Relaxed structures from a DFT study of an O vacancy near the interface of HfO2/SiO2 on Si0.5Ge0.5(001) strained to Si

They can include metastable forms and reference structures, such as a clean host or a free molecule. Learned potentials proposed many of the starting structures, and made any amorphous part.

A reaction's end (FGe40H5Hf33O129Si82), relaxed in r2SCAN:
290
Lattice="10.8885 0 0 0 10.8885 0 1.0953 -0.3708 38.3968" pbc="T T T"
O 2.852 2.74 0.005
O 8.317 8.117 0.05
Si 9.467 9.264 0.138
Si 4.04 3.852 0.161
Si 1.976 7.046 0.242
Si 4.041 9.43 0.227
Si 1.6 1.731 0.271
Si 7.218 6.96 0.345
Si 7.49 1.8 0.427
Si 9.123 3.61 0.434
Si 0.209 8.102 1.438
Si 2.838 0.084 1.495
Si 5.652 2.743 1.542
Ge 5.608 8.219 1.53
Si 8.484 0.037 1.569
Si 3.034 5.482 1.577
Ge 0.078 2.791 1.675
Si 8.314 5.404 1.679
Si 4.259 1.375 2.909
Si 9.767 6.785 2.936
Ge 1.547 9.509 2.887
Ge 7.022 9.596 2.942
Ge 1.558 4.191 2.977
Ge 4.324 6.834 3.029
Ge 9.757 1.313 3.108
Ge 6.936 4.083 3.064
Si 5.591 0.02 4.343
Si 2.921 2.739 4.304
Si 8.391 8.166 4.295
Si 8.364 2.729 4.419
Si 0.177 5.488 4.407
Si 2.93 8.217 4.357
Ge 5.642 5.479 4.496
Ge 0.264 10.836 4.452
Ge 1.621 1.408 5.806
Ge 6.985 1.353 5.761
Ge 4.195 4.085 5.797
Si 9.729 4.095 5.789
Ge 1.578 6.841 5.761
Ge 7.072 6.873 5.825
Si 4.28 9.55 5.774
Ge 9.681 9.501 5.788
Si 2.96 0.017 7.191
Si 8.362 0.022 7.173
Ge 5.622 2.733 7.183
Si 11.066 2.733 7.187
Si 8.405 5.449 7.195
Si 2.909 5.495 7.194
Si 5.624 8.199 7.19
Ge 11.083 8.166 7.211
Ge 4.277 1.377 8.632
Si 9.707 1.364 8.566
Ge 1.569 4.107 8.576
Ge 7.005 4.113 8.594
Si 4.277 6.821 8.578
Ge 9.709 6.808 8.641
Ge 7.035 9.541 8.586
Ge 1.576 9.564 8.604
Ge 5.682 0.018 10.035
Si 11.017 -0.006 9.969
Si 8.349 2.699 9.963
Si 2.953 2.795 9.999
Si 5.607 5.464 9.979
Ge 11.103 5.455 10.049
Si 2.951 8.176 9.976
Si 8.383 8.208 10.033
Ge 1.569 1.354 11.262
Si 4.306 4.133 11.427
Ge 9.648 4.074 11.38
Ge 6.983 6.822 11.374
Ge 1.584 6.882 11.439
Ge 4.291 9.528 11.414
Ge 7.043 1.388 11.49
Si 9.715 9.544 11.453
Si 2.898 0.039 12.698
Ge 11.056 2.653 12.69
Si 5.622 2.755 12.846
Si 2.978 5.519 12.801
Si 8.331 5.483 12.779
Si 8.361 -0.045 12.904
Ge 5.662 8.161 12.895
Si 11.118 8.262 12.856
Ge 1.549 4.095 14.009
Si 4.24 1.342 14.124
Si 9.715 6.83 14.139
Ge 9.79 1.274 14.237
Ge 1.78 9.495 14.205
Ge 7.051 4.08 14.257
Ge 4.164 6.916 14.369
Ge 6.976 9.564 14.449
Si 2.636 2.521 15.352
Si 10.904 5.239 15.355
Si 0.586 0.173 15.486
Si 8.755 2.953 15.491
Si 5.792 5.663 15.508
Si 5.074 10.556 15.543
H 7.032 6.804 15.695
Si 8.267 7.891 15.694
O 1.573 1.414 15.919
Si 3.544 8.701 15.94
O 9.828 4.117 15.955
H 0.749 5.898 16.456
O 3.118 3.321 16.69
O 8.183 2.217 16.825
H 5.483 0.238 16.86
O 11.09 10.355 16.924
F 4.672 8.125 17.028
O 5.396 5.436 17.053
O 2.316 8.71 17.066
O 8.726 7.894 17.275
Si 1.144 9.438 17.897
Si 2.647 3.399 18.24
Si 7.918 2.689 18.349
O 6.527 3.513 18.319
O 1.125 4.006 18.37
O 10.048 5.89 18.358
Si 5.409 4.66 18.465
Si 9.693 7.457 18.539
O 11.043 8.329 18.541
O 9.296 3.431 18.82
O 2.721 1.927 18.888
O 3.886 4.259 18.881
Si 10.557 4.47 18.983
O 1.834 10.319 19.067
O 7.533 1.44 19.269
O 5.998 5.592 19.645
Si 2.066 0.823 19.861
O 8.929 7.696 19.978
O 0.6 1.417 20.261
O 6.733 10.046 20.316
Si 7.592 0.523 20.583
O 10.779 4.7 20.557
O 9.192 0.259 20.779
O 2.953 0.604 21.19
Si 6.427 5.178 21.155
Si 10.429 1.065 21.404
O 7.87 4.514 21.41
Si 9.199 7.98 21.563
Hf 6.031 8.782 21.634
O 5.313 4.145 21.764
O 6.418 6.647 21.866
O 10.386 8.935 21.891
O 7.119 1.2 21.965
O 3.285 5.748 21.992
Hf 9.756 4.468 22.167
O 4.181 8.22 22.22
O 10.046 2.421 22.278
O 9.343 6.573 22.418
O 7.877 8.567 22.413
O 2.874 3.14 22.498
Si 3.918 4.356 22.524
O 1.58 7.689 22.465
O 11.089 0.278 22.661
Si 3.041 7.175 22.698
O 5.429 10.262 22.893
Hf 3.165 1.029 23.11
Hf 0.716 9.223 23.434
O 11.326 4.823 23.48
O 2.609 9.947 23.604
Hf 7.608 6.631 23.686
Hf 6.606 0.84 23.853
O 4.927 1.943 23.9
O 1.616 1.81 24.069
O 3.87 4.589 24.182
O 6.498 4.995 24.151
Hf 10.462 1.529 24.303
O 8.433 1.963 24.347
O 8.89 4.857 24.29
O 3.369 7.196 24.373
O 5.904 7.604 24.387
Hf 4.465 9.185 24.446
Hf 1.872 3.823 24.506
O 11.495 7.819 24.977
Hf 10.458 6.026 25.072
O 8.765 7.45 25.129
O 10.661 10.582 25.057
O 6.245 10.14 25.212
Hf 7.529 3.594 25.344
Hf 5.065 5.91 25.318
O 3.738 0.327 25.379
O 11.025 3.071 25.589
O 1.408 5.472 25.805
O 6.599 1.661 25.869
Hf 4.565 2.186 26.04
O 2.743 3.004 26.23
O 5.612 3.999 26.263
Hf 2.184 7.312 26.335
O 3.741 8.767 26.351
O 6.732 6.257 26.651
O 3.787 6.019 26.838
O 9.82 5.987 26.947
O 8.626 9.762 26.852
Hf 6.841 -0.254 27.079
Hf 8.324 7.579 27.121
Hf 10.547 10.408 27.114
O 1.479 0.766 27.169
O 8.023 3.745 27.235
O 1.305 9.109 27.193
Hf 3.044 10.465 27.227
O 9.949 1.442 27.35
Hf 0.967 2.707 27.488
O 4.713 0.882 27.675
O 6.518 8.806 27.88
Hf 6.537 4.904 28.223
O 1.974 6.899 28.399
O 9.997 7.939 28.353
O 7.29 1.122 28.513
O 10.415 3.901 28.531
O 2.267 3.786 28.647
Hf 8.903 2.48 28.701
O 4.931 3.662 28.789
Hf 3.406 5.466 28.822
O 8.049 6.162 28.881
Hf 9.982 5.842 29.083
O 5.253 6.38 29.174
O 2.796 9.713 29.189
O 10.648 10.327 29.198
Hf 0.86 8.502 29.304
Hf 5.624 1.871 29.53
O 0.955 1.858 29.67
O 7.328 3.457 29.729
Hf 5.793 8.32 29.714
O 5.436 10.475 29.983
O 3.756 1.498 30.222
O 11.097 6.926 30.441
Hf 2.386 2.962 30.525
O 9.307 1.869 30.597
O 2.933 5.106 30.708
O 7.41 8.198 30.691
Hf 3.631 10.353 30.842
Hf 10.928 0.481 30.909
O 9.565 4.657 31.062
O 4.428 8.46 31.21
O 0.947 9.352 31.212
O 5.878 2.496 31.564
Hf 7.957 3.233 31.72
O 1.974 0.849 31.926
O 1.083 3.679 31.975
Si 10.604 4.493 32.279
Si 7.738 8.394 32.261
O 3.529 3.372 32.395
O 7.102 4.918 32.4
O 9.199 7.832 32.526
Hf 11.191 7.859 32.468
O 9.908 0.083 32.6
O 2.419 7.204 32.585
O 7.489 9.941 32.634
Si 4.859 2.593 32.84
Hf 2.54 5.175 32.785
O 11.261 5.803 32.947
O 7.832 1.695 32.95
O 3.24 9.829 33.019
O 6.527 7.58 33.076
Si 8.435 0.235 33.244
O 4.288 1.109 33.21
Si 2.776 0.467 33.313
O 4.751 5.934 33.264
Hf 4.083 7.943 33.281
O 9.786 3.57 33.375
Si 6.401 5.928 33.414
O 5.464 3.313 34.173
O 11.22 8.712 34.259
O 1.95 0.767 34.631
O 2.465 5.189 34.746
O 7.21 5.832 34.829
O 8.288 0.056 34.868
Si 10.006 3.423 35.038
O 3.444 7.606 35.139
O 11.53 2.868 35.385
O 3.508 2.534 35.65
O 8.806 2.503 35.573
O 9.671 4.907 35.568
O 9.284 7.459 35.569
Si 5.135 2.79 35.701
Si 10.782 8.13 35.692
O 6.215 1.558 35.832
Si 1.98 1.944 35.758
Si 8.518 6.047 35.783
Si 2.469 6.443 35.764
Si 7.828 1.234 35.874
O 11.849 6.97 36.053
O 10.843 9.209 36.939
O 5.47 3.787 36.951
O 1.892 1.244 37.217
O 2.894 5.876 37.229
O 7.915 5.951 37.289
O 8.161 0.774 37.377
H 5.742 9.608 37.382
H 10.694 3.656 37.498
O 4.015 7.94 38.206

A reaction's end (FGe40H5Hf33O129Si82), relaxed in r2SCAN:
290
Lattice="10.8885 0 0 0 10.8885 0 1.0953 -0.3708 38.3968" pbc="T T T"
O 2.842 2.751 0.006
O 8.308 8.126 0.049
Si 9.459 9.272 0.133
Si 4.033 3.861 0.158
Si 1.97 7.056 0.244
Si 4.033 9.441 0.222
Si 1.593 1.74 0.271
Si 7.209 6.968 0.341
Si 7.484 1.807 0.429
Si 9.116 3.619 0.431
Si 0.202 8.113 1.436
Si 2.833 0.095 1.493
Si 5.646 2.755 1.541
Ge 5.601 8.231 1.524
Si 8.481 0.046 1.57
Si 3.031 5.493 1.577
Ge 0.072 2.803 1.672
Si 8.309 5.414 1.675
Si 4.253 1.386 2.907
Si 9.76 6.795 2.933
Ge 1.54 9.523 2.883
Ge 7.014 9.606 2.938
Ge 1.552 4.203 2.974
Ge 4.321 6.849 3.027
Ge 9.754 1.326 3.106
Ge 6.93 4.097 3.062
Si 5.585 0.032 4.34
Si 2.916 2.753 4.3
Si 8.383 8.176 4.29
Ge 0.262 -0.038 4.449
Si 8.361 2.743 4.415
Si 0.172 5.5 4.404
Si 2.924 8.233 4.352
Ge 5.642 5.498 4.494
Ge 1.617 1.422 5.805
Ge 6.981 1.368 5.754
Ge 4.191 4.104 5.786
Si 9.725 4.108 5.788
Ge 1.571 6.858 5.754
Ge 7.071 6.888 5.831
Ge 9.674 9.514 5.777
Si 4.273 9.564 5.773
Si 2.957 0.035 7.192
Si 8.358 0.035 7.162
Si 11.063 2.749 7.186
Ge 5.621 2.756 7.169
Si 2.906 5.516 7.183
Si 8.405 5.462 7.2
Si 5.617 8.216 7.193
Ge 11.073 8.181 7.201
Ge 4.277 1.408 8.621
Si 9.699 1.375 8.558
Ge 1.567 4.133 8.566
Ge 7 4.125 8.594
Si 4.271 6.831 8.578
Ge 9.712 6.826 8.645
Ge 1.564 9.577 8.593
Ge 7.028 9.565 8.582
Si 11.007 0.005 9.959
Ge 5.693 0.068 10.028
Si 8.345 2.707 9.96
Si 2.963 2.836 9.988
Si 5.602 5.473 9.982
Si 2.937 8.191 9.966
Si 8.364 8.217 10.024
Ge 11.114 5.474 10.054
Ge 1.562 1.395 11.218
Ge 9.64 4.092 11.361
Ge 6.975 6.827 11.378
Ge 4.296 9.554 11.366
Si 9.687 9.561 11.437
Ge 7.042 1.423 11.52
Si 4.315 4.147 11.451
Ge 1.609 6.885 11.46
Si 2.936 0.111 12.625
Ge 11.065 2.685 12.662
Si 3.023 5.549 12.849
Si 8.32 5.469 12.776
Si 11.039 8.214 12.821
Si 8.335 -0.048 12.917
Si 5.644 2.804 12.905
Ge 5.648 8.21 12.86
Ge 1.558 4.116 13.993
Ge 1.627 9.637 14.023
Si 4.253 1.342 14.137
Ge 9.762 1.326 14.19
Si 9.642 6.832 14.16
Ge 7.005 4.199 14.348
Ge 4.284 6.922 14.415
Ge 7.006 9.495 14.465
Si 2.646 2.544 15.337
Si 10.904 5.262 15.329
Si 0.545 0.254 15.462
Si 8.748 2.994 15.466
Si 3.249 8.82 15.542
Si 5.052 10.465 15.506
Si 6.135 6.056 15.655
Si 8.036 7.64 15.731
O 1.572 1.447 15.909
O 9.856 4.123 15.942
H 0.772 5.923 16.414
O 3.146 3.342 16.664
O 8.289 2.174 16.811
H 5.318 0.069 16.893
O 11.136 10.35 16.865
O 2.426 8.749 16.992
O 5.491 5.784 17.146
O 8.701 7.853 17.259
Si 1.212 9.455 17.833
O 6.594 3.637 18.015
Si 2.726 3.437 18.225
Si 7.957 2.8 18.265
O 10.14 5.919 18.332
O 1.199 4.028 18.393
Si 5.495 4.769 18.395
Si 9.732 7.476 18.478
O 11.097 8.346 18.453
O 9.335 3.499 18.779
O 3.978 4.321 18.8
O 2.832 1.967 18.888
Si 10.621 4.507 18.976
O 1.886 10.364 18.993
O 7.48 1.666 19.309
H 6.628 10.085 19.31
O 6.138 5.47 19.686
F 5.273 8.336 19.706
Si 2.157 0.843 19.831
O 8.991 7.734 19.925
O 6.859 10.229 20.236
O 0.713 1.475 20.258
Si 7.707 0.748 20.596
O 10.786 4.718 20.558
O 9.282 0.428 20.691
O 3.021 0.57 21.163
Si 6.417 5.097 21.221
Si 10.541 1.141 21.4
O 7.861 4.463 21.534
Si 9.153 7.995 21.526
Hf 5.861 8.645 21.496
O 5.275 4.07 21.777
O 6.314 6.573 21.918
O 10.301 8.974 21.942
O 7.171 1.228 21.999
O 3.262 5.711 22.024
Hf 9.784 4.505 22.19
O 10.122 2.46 22.301
O 7.766 8.543 22.251
O 9.304 6.589 22.386
O 4.143 8.176 22.39
O 2.833 3.101 22.501
Si 3.888 4.306 22.542
O 1.537 7.66 22.482
O 11.139 0.291 22.638
Si 2.977 7.11 22.769
O 5.356 10.273 22.837
Hf 3.167 0.981 23.108
O 11.343 4.849 23.503
Hf 0.682 9.21 23.452
O 2.57 9.927 23.62
Hf 7.577 6.619 23.675
Hf 6.567 0.788 23.852
O 4.912 1.926 23.893
O 1.629 1.781 24.112
O 3.86 4.53 24.2
O 6.498 4.97 24.167
Hf 10.464 1.513 24.311
O 8.435 1.934 24.349
O 8.893 4.851 24.291
O 3.314 7.115 24.428
O 5.883 7.556 24.434
Hf 4.467 9.147 24.419
Hf 1.856 3.793 24.534
O 11.476 7.798 24.997
O 10.638 10.553 25.043
Hf 10.443 6.013 25.102
O 8.735 7.433 25.127
O 6.246 10.09 25.184
Hf 7.533 3.561 25.336
Hf 5.052 5.868 25.341
O 3.745 0.304 25.372
O 11.006 3.052 25.596
O 6.583 1.615 25.851
O 1.379 5.441 25.854
Hf 4.549 2.166 26.033
O 2.731 2.986 26.26
O 5.612 3.96 26.269
O 3.721 8.746 26.338
Hf 2.174 7.284 26.353
O 6.714 6.229 26.675
O 3.779 5.985 26.864
O 8.609 9.741 26.851
O 9.779 5.964 26.962
Hf 8.299 7.557 27.125
Hf 10.533 10.383 27.114
Hf 6.824 10.613 27.064
O 1.462 0.742 27.158
O 8.01 3.713 27.233
O 1.289 9.086 27.199
Hf 3.032 10.441 27.215
O 9.937 1.417 27.349
Hf 0.957 2.685 27.506
O 4.698 0.863 27.672
O 6.495 8.789 27.879
Hf 6.526 4.877 28.234
O 1.976 6.888 28.424
O 9.981 7.918 28.356
O 7.273 1.094 28.504
O 10.396 3.878 28.536
Hf 8.888 2.452 28.698
O 2.247 3.773 28.668
O 4.916 3.644 28.802
Hf 3.399 5.447 28.843
O 8.03 6.139 28.901
Hf 9.96 5.821 29.094
O 5.246 6.36 29.193
O 2.783 9.702 29.185
O 10.632 10.31 29.197
Hf 0.846 8.482 29.306
Hf 5.608 1.844 29.53
O 0.945 1.835 29.669
O 7.316 3.427 29.73
Hf 5.78 8.304 29.717
O 5.42 10.462 29.989
O 3.742 1.48 30.227
O 11.079 6.909 30.448
Hf 2.372 2.942 30.539
O 9.293 1.847 30.597
O 2.924 5.084 30.728
O 7.401 8.197 30.691
Hf 3.612 10.336 30.841
Hf 10.913 0.462 30.91
O 9.55 4.638 31.067
O 4.411 8.443 31.209
O 0.935 9.336 31.212
O 5.863 2.477 31.566
Hf 7.941 3.213 31.72
O 1.96 0.835 31.929
O 1.066 3.659 31.984
Si 10.589 4.477 32.285
Si 7.727 8.381 32.262
O 3.512 3.349 32.41
O 7.087 4.899 32.401
O 9.186 7.815 32.529
Hf 11.179 7.842 32.468
O 9.896 0.066 32.604
O 2.405 7.185 32.59
O 7.477 9.924 32.649
Si 4.847 2.573 32.844
Hf 2.525 5.156 32.797
O 7.82 1.678 32.955
O 11.246 5.786 32.953
O 3.223 9.812 33.02
O 6.512 7.562 33.069
O 4.279 1.089 33.217
Si 8.424 0.22 33.251
Si 2.764 0.451 33.316
O 4.738 5.917 33.272
Hf 4.07 7.927 33.278
O 9.769 3.557 33.381
Si 6.388 5.911 33.414
O 5.457 3.297 34.173
O 11.211 8.702 34.256
O 1.94 0.758 34.635
O 2.451 5.18 34.759
O 7.203 5.822 34.827
O 8.28 0.049 34.877
Si 9.993 3.415 35.043
O 3.433 7.6 35.14
O 11.518 2.859 35.387
O 8.793 2.499 35.582
O 9.662 4.901 35.572
O 9.275 7.455 35.569
O 3.498 2.527 35.651
Si 5.125 2.783 35.702
Si 10.773 8.127 35.691
O 6.204 1.55 35.842
Si 1.969 1.938 35.758
Si 8.509 6.042 35.782
Si 2.458 6.44 35.769
Si 7.817 1.227 35.88
O 11.84 6.969 36.061
O 5.461 3.788 36.947
O 10.832 9.212 36.933
O 1.883 1.243 37.22
O 2.887 5.879 37.236
O 7.906 5.953 37.289
O 8.151 0.771 37.385
H 5.732 9.619 37.375
H 10.69 3.665 37.496
O 4.006 7.951 38.204

A reaction's end (FGe40H5Hf33O129Si82), relaxed in r2SCAN:
290
Lattice="10.8885 0 0 0 10.8885 0 1.0953 -0.3708 38.3968" pbc="T T T"
O 2.839 2.763 0.004
O 8.302 8.142 0.047
Si 9.458 9.283 0.133
Si 4.031 3.871 0.158
Si 1.969 7.066 0.239
Si 4.033 9.45 0.228
Si 1.591 1.75 0.27
Si 7.209 6.978 0.341
Si 7.482 1.819 0.427
Si 9.115 3.63 0.434
Si 0.2 8.121 1.433
Si 2.83 0.106 1.495
Si 5.643 2.764 1.54
Ge 5.598 8.235 1.529
Si 8.476 0.057 1.568
Si 3.024 5.501 1.574
Ge 0.068 2.809 1.675
Si 8.306 5.426 1.677
Si 4.249 1.398 2.909
Si 9.759 6.808 2.933
Ge 1.533 9.533 2.882
Ge 7.012 9.616 2.939
Ge 1.547 4.212 2.975
Ge 4.31 6.854 3.029
Ge 9.743 1.335 3.11
Ge 6.922 4.109 3.061
Si 5.581 0.042 4.341
Si 2.911 2.763 4.304
Si 8.383 8.188 4.292
Si 8.349 2.756 4.416
Si 0.167 5.51 4.404
Si 2.915 8.242 4.352
Ge 0.251 -0.033 4.452
Ge 5.627 5.502 4.497
Ge 1.608 1.43 5.802
Ge 6.971 1.38 5.759
Ge 4.184 4.105 5.802
Si 9.715 4.12 5.785
Ge 1.564 6.867 5.757
Ge 7.062 6.898 5.819
Ge 9.667 9.524 5.793
Si 4.266 9.572 5.77
Si 2.946 0.039 7.188
Si 8.352 0.058 7.173
Ge 5.603 2.746 7.193
Si 11.053 2.759 7.18
Si 2.901 5.529 7.191
Si 8.38 5.467 7.191
Si 5.621 8.231 7.183
Ge 11.065 8.181 7.214
Ge 4.25 1.394 8.647
Si 9.696 1.4 8.572
Ge 1.548 4.143 8.559
Ge 6.994 4.121 8.602
Si 4.291 6.842 8.567
Ge 9.669 6.835 8.639
Ge 1.563 9.584 8.597
Ge 7.007 9.597 8.585
Si 2.971 8.208 9.948
Si 11.006 0.02 9.96
Si 8.336 2.72 9.991
Si 2.928 2.84 9.99
Si 5.601 5.472 9.985
Ge 11.055 5.46 10.031
Si 8.343 8.254 10.02
Ge 5.669 0.062 10.073
Ge 1.538 1.406 11.251
Ge 1.596 6.881 11.344
Si 4.3 4.134 11.435
Ge 9.623 4.1 11.418
Ge 6.974 6.845 11.365
Ge 4.294 9.531 11.44
Si 9.677 9.593 11.433
Ge 7.03 1.431 11.552
Si 2.951 0.157 12.658
Ge 10.992 2.631 12.73
Si 2.898 5.491 12.747
Si 11.129 8.26 12.713
Si 8.361 5.581 12.799
Si 5.641 2.848 12.932
Ge 5.615 8.1 12.929
Si 8.309 -0.06 12.957
Ge 1.541 4.048 14.004
Ge 1.579 9.709 14.011
Si 9.855 6.905 14.099
Si 4.288 1.347 14.196
Ge 9.643 1.349 14.321
Ge 6.956 4.378 14.317
Ge 4.018 6.849 14.346
Ge 7.012 9.415 14.48
Si 10.943 5.253 15.342
Si 2.635 2.51 15.387
Si 0.483 0.234 15.529
Si 8.621 3.139 15.503
Si 3.198 8.823 15.484
Si 5.056 10.401 15.514
Si 8.431 7.815 15.716
Si 5.598 5.864 15.765
H 7.735 6.49 15.768
O 1.544 1.411 15.926
O 9.811 4.19 15.949
H 0.797 5.887 16.453
F 5.85 7.279 16.558
O 3.036 3.324 16.736
O 7.979 2.442 16.827
H 5.287 -0.045 16.919
O 11.176 10.277 16.925
O 2.453 8.678 16.965
O 5.286 4.95 17.053
O 8.927 8.053 17.278
Si 1.27 9.361 17.86
Si 2.558 3.351 18.281
O 10.024 5.888 18.342
Si 7.855 2.664 18.42
O 1.039 3.948 18.388
Si 9.798 7.481 18.532
O 11.235 8.222 18.542
Si 5.303 4.493 18.587
O 6.401 3.316 18.714
O 2.65 1.856 18.863
O 9.223 3.444 18.856
O 3.763 4.18 19.017
Si 10.495 4.471 18.992
O 1.974 10.221 19.032
O 7.71 1.263 19.178
O 5.912 5.575 19.634
Si 2.064 0.731 19.846
O 9.031 7.739 19.967
O 11.441 1.233 20.204
O 6.708 10 20.303
Si 7.591 0.462 20.568
O 10.749 4.718 20.559
O 9.157 0.156 20.914
Si 6.41 5.162 21.135
O 2.939 0.578 21.189
Si 10.428 0.99 21.415
O 7.858 4.508 21.396
Si 9.227 7.972 21.566
Hf 6.027 8.751 21.639
O 5.31 4.127 21.77
O 6.415 6.629 21.846
O 7.054 1.215 21.89
O 10.399 8.924 21.948
O 3.283 5.733 21.999
O 10.073 2.387 22.239
Hf 9.74 4.436 22.167
O 4.173 8.205 22.214
O 9.347 6.552 22.404
O 7.886 8.542 22.396
O 2.864 3.126 22.495
Si 3.913 4.338 22.524
O 1.578 7.666 22.495
O 11.141 0.267 22.68
Si 3.044 7.159 22.708
O 5.435 10.247 22.885
Hf 3.154 1.016 23.105
O 11.318 4.795 23.478
Hf 0.733 9.21 23.468
O 2.628 9.931 23.613
Hf 7.615 6.616 23.667
Hf 6.603 0.845 23.806
O 4.918 1.93 23.882
O 1.626 1.804 24.09
O 6.499 4.986 24.149
O 3.873 4.569 24.183
Hf 10.471 1.523 24.299
O 8.436 1.959 24.304
O 8.889 4.846 24.28
O 3.382 7.182 24.381
O 5.913 7.597 24.368
Hf 4.477 9.181 24.449
Hf 1.874 3.817 24.51
O 11.495 7.809 25.003
Hf 10.462 6.014 25.067
O 8.767 7.436 25.116
O 10.665 10.582 25.064
O 6.255 10.148 25.192
Hf 7.53 3.583 25.337
Hf 5.07 5.905 25.313
O 3.744 0.321 25.382
O 11.022 3.062 25.593
O 6.605 1.662 25.838
O 1.411 5.464 25.801
Hf 4.567 2.183 26.026
O 2.746 2.999 26.237
O 5.617 3.994 26.263
Hf 2.193 7.302 26.344
O 3.749 8.761 26.354
O 6.73 6.262 26.648
O 3.794 6.007 26.839
O 8.634 9.754 26.84
O 9.819 5.98 26.939
Hf 6.855 -0.25 27.057
Hf 8.33 7.574 27.109
Hf 10.553 10.401 27.12
O 1.484 0.761 27.176
O 8.026 3.743 27.227
O 1.317 9.108 27.197
Hf 3.052 10.463 27.228
O 9.95 1.434 27.354
Hf 0.972 2.701 27.491
O 4.72 0.891 27.669
O 6.518 8.819 27.872
Hf 6.541 4.906 28.217
O 10.008 7.937 28.34
O 1.981 6.894 28.402
O 7.29 1.127 28.497
O 10.417 3.9 28.528
Hf 8.905 2.48 28.698
O 2.267 3.786 28.651
O 4.932 3.674 28.793
Hf 3.418 5.46 28.826
O 8.055 6.164 28.873
Hf 9.986 5.842 29.077
O 5.26 6.388 29.172
O 2.804 9.712 29.193
O 10.649 10.323 29.202
Hf 0.868 8.5 29.305
Hf 5.625 1.871 29.523
O 0.953 1.857 29.671
O 7.329 3.457 29.724
Hf 5.796 8.33 29.706
O 5.44 10.487 29.985
O 3.756 1.502 30.216
O 11.097 6.928 30.439
Hf 2.385 2.962 30.527
O 9.304 1.868 30.594
O 2.936 5.107 30.71
O 7.413 8.207 30.684
Hf 3.637 10.36 30.844
Hf 10.927 0.481 30.91
O 9.565 4.659 31.057
O 4.435 8.468 31.209
O 0.948 9.353 31.213
O 5.877 2.5 31.56
Hf 7.955 3.235 31.715
O 1.975 0.852 31.925
O 1.081 3.682 31.976
Si 10.602 4.497 32.277
Si 7.739 8.398 32.255
O 3.526 3.373 32.397
O 7.102 4.92 32.397
O 9.198 7.834 32.522
Hf 11.191 7.862 32.467
O 9.908 0.087 32.602
O 2.42 7.206 32.581
O 7.489 9.944 32.636
Si 4.859 2.595 32.837
Hf 2.539 5.178 32.785
O 7.83 1.699 32.948
O 11.259 5.806 32.946
O 3.239 9.832 33.019
O 6.527 7.582 33.068
Si 8.433 0.24 33.245
O 4.29 1.111 33.207
Si 2.776 0.47 33.313
O 4.751 5.937 33.263
Hf 4.084 7.946 33.275
O 9.782 3.576 33.373
Si 6.401 5.931 33.409
O 5.463 3.317 34.17
O 11.219 8.72 34.255
O 1.95 0.774 34.63
O 2.463 5.198 34.747
O 7.21 5.838 34.825
O 8.284 0.064 34.869
Si 10.002 3.431 35.035
O 3.444 7.615 35.135
O 11.526 2.876 35.381
O 3.505 2.542 35.647
O 8.801 2.513 35.57
O 9.669 4.916 35.567
O 9.283 7.468 35.566
Si 5.132 2.799 35.698
Si 10.78 8.141 35.689
O 6.211 1.566 35.834
Si 1.976 1.953 35.755
Si 8.516 6.056 35.78
Si 2.468 6.455 35.762
Si 7.824 1.243 35.873
O 11.849 6.983 36.052
O 5.465 3.799 36.947
O 10.837 9.222 36.934
O 1.885 1.257 37.216
O 2.893 5.891 37.229
O 7.912 5.964 37.286
O 8.157 0.788 37.377
H 5.734 9.631 37.383
H 10.688 3.675 37.498
O 4.007 7.962 38.204
